First-principles data

| Formula | Space group | Case | Functional | Result |
|---|---|---|---|---|
| NbV4Ir | F-43m, No. 216 | - | HISS | theoretical E_g 0.00 eV |
| CuAgAl2Te4 | C2, No. 5 | - | PET-MAD-S 1.6 (machine-learned potential) | volume per atom 29.0 Å^3/atom |
| BiAsTe3 | P2_1/m, No. 11 | - | HSE12 | theoretical E_g 0.98 eV |
| K2PbCl4 | C2/m, No. 12 | biaxially strained by -1.6% in the (001) plane | HSE06 | largest Cl–ligand distance in the first coordination shell 3.317 Å; perpendicular strain ε_⊥ along the (001) normal 1.260 % |
| LaAuGa6 | P4/mmm, No. 123 | biaxially strained by +1.5% in the (001) plane | r2SCAN | theoretical E_g 0.00 eV |
| chalcopyrite ZnSiAs2 | I-42d, No. 122 | biaxially strained by -2.4% in the (110) plane | PET-OMat-S+D3(BJ) (machine-learned potential) | volume per atom 20.7 Å^3/atom |
| K2CdH4 | I4/mmm, No. 139 | in the K2MgH4 lattice | PBEsol | static relative permittivity 11.9 |
| CsRbNiI5 | Imm2, No. 44 | - | WC | net magnetization 0.12 μB/atom |
| PbHgZnTe3 | I4mm | at 1 GPa | r2SCAN | lattice constant a 4.350 Å; unit-cell edge length c 18.08 Å; calculated density 8.307 g/cm^3; mean distance to the closest neighbouring atom 2.911 Å |
| Cr6SnSi | P-3 | - | PET-OMat-S (machine-learned potential) | B_0 199 GPa |
| Pb2YFe3O8 | P4/mmm | on the lattice of Ba2YFe3O8 | r2SCAN | D(E) averaged from about 0.4 eV below to about 0.4 eV above E_F 0.183 states/eV per atom; spin polarization near the Fermi level -56.46 %; maximum spin magnetic moment on a single atom 4.083 μ_B |
| Ti2NiAl3 | R-3m, No. 166 | in the Hf2NiAl3 lattice | PBEsol | B_0 92 GPa |